Calculated properties

| Crystal | Symmetry | Functional | Theoretical band gap [eV] |
|---|---|---|---|
| BaCO3 | P6_3mc | hybrid DFT (HSE06) | 6.3 |